First-principles data

Crystal; Space group; Method; Result
orthorhombic Al2ZnLa8; No. 71; r2SCAN; "interband ε2 (3 eV) 9.3; interband ε2 (5 eV) 4.8"
tetragonal Au2AgMg2; No. 127; r2SCAN; "interband ε2 (3 eV) 3.1; interband ε2 (5 eV) 3.1"
monoclinic IrPt2Se6; No. 12; r2SCAN+rVV10; "interband ε2 (0.5 eV) 22; interband ε2 (0.75 eV) 17; interband ε2 (1 eV) 9.2; interband ε2 (1.25 eV) 10; interband ε2 (1.5 eV) 11; interband ε2 (2 eV) 12"
tetragonal Zn5Ti4Mg; No. 123; r2SCAN; "interband ε2 (3 eV) 16; interband ε2 (5 eV) 6.9"
orthorhombic AuYTe2; No. 38; r2SCAN+rVV10; "interband ε2 (0.5 eV) 0.77; interband ε2 (0.75 eV) 5.9; interband ε2 (1 eV) 4.3; interband ε2 (1.25 eV) 4.8; interband ε2 (1.5 eV) 8.7; interband ε2 (2 eV) 10"
orthorhombic Mo6W3V2Nb; No. 65; r2SCAN; "interband ε2 (0.5 eV) 64; interband ε2 (0.75 eV) 42; interband ε2 (1 eV) 38; interband ε2 (1.25 eV) 37; interband ε2 (1.5 eV) 34; interband ε2 (2 eV) 26"
rock salt protactinium monocarbide; -; r2SCAN; "interband ε2 (0.5 eV) 0.17; interband ε2 (0.75 eV) 0.34; interband ε2 (1 eV) 2.8; interband ε2 (1.25 eV) 14; interband ε2 (1.5 eV) 17; interband ε2 (2 eV) 9.4"
tetragonal Ga3Cu4La2Ge; No. 115; r2SCAN; "interband ε2 (3 eV) 8.7; interband ε2 (5 eV) 7.8"
NdNiAl4; Cmcm; r2SCAN; "interband ε2 (3 eV) 18; interband ε2 (5 eV) 9.1"
Cu2HfSn; P63/mmc; r2SCAN; "interband ε2 (3 eV) 19; interband ε2 (5 eV) 11"
MnFeZn2; Cmmm; r2SCAN; "interband ε2 (3 eV) 11; interband ε2 (5 eV) 7.6"
tetragonal Au2LaBa; No. 123; r2SCAN; "interband ε2 (3 eV) 3.9; interband ε2 (5 eV) 6.0"